Computed values

| compound | symmetry | theory | calculated smallest valence-to-conduction band gap at the same k-point [eV] |
|---|---|---|---|
| Cd4HgSe5 | I-4 | r²SCAN0 | 1.980 |